DFT results

| crystal | space group | system | method | energy relative to the unstrained cell [meV/atom] | shear stress [GPa] |
|---|---|---|---|---|---|
| SnSi₆C₇ | No. 160 | +4.5% shear strain between [0001] and [1-100] | GFN1-xTB (tight binding) | 7.377 | 4.571 |